First-principles data

r²SCAN+SOC predicts that the neutral point defect Vac(C) in hexagonal RuWHfC [P-6m2] (32-atom simulation cell, with respect to the elemental phases) has a ΔEf of 1.99 eV.
rVV10 predicts that a neutral O interstitial in O2I [P21/c] (24-atom cell, O-rich) has a ΔEf of 0.23 eV.
SevenNet-0 (machine-learned potential) predicts that a neutral Cu vacancy (site 3 of 5) in Pt4NiCu11 [Fmmm] (32-atom cell, from the pure elements) has a ΔEf of 0.95 eV.
r2SCAN gives the neutral point defect In(Ga) (site 1 of 5) in orthorhombic Ga7InP2As6 [Cmm2] (32-atom simulation cell, with respect to the elemental phases) a ΔEf of 0.25 eV.
r²SCAN+D3(BJ) gives the neutral point defect Se(Sb) in monoclinic SbSeCl [P21/m] (24-atom simulation cell, with respect to the elemental phases) (remark: doubtful: it relaxed to a cell whose proportions differ from the given one's by over 8%) a ΔEf of 2.05 eV.
MACE-MPA-0 (machine-learned potential) predicts that a neutral H interstitial in Fe3Co7Pd2 [Pmmm] (36-atom cell, from the pure elements) has a ΔEf of -0.07 eV.
r²SCAN+D3(BJ) predicts that a neutral Mg-on-Zn antisite (site 2 of 2) in MgHg2Zn2S5 [R3m] (30-atom cell, from the pure elements) has a ΔEf of -1.46 eV.
LDA predicts that the neutral point defect Vac(Ga) (site 5 of 8) in rhombohedral Ga4P3As [R3m] (48-atom simulation cell, with respect to the elemental phases) (remark: doubtful: it includes the strain energy of another functional's geometry) has a ΔEf of 4.45 eV.